Compound, Space group, Theory, Cell volume per atom [Å^3/atom]
Cu4SnTe4, P-4, r2SCAN+rVV10, 25.5